* SbSeBr [P3m1]: PBEsol+D3 theoretical band gap 0.86 eV; vs measured: SbSeBr (Pnma): band gap 1.92 eV (single crystal, photoconductivity spectrum)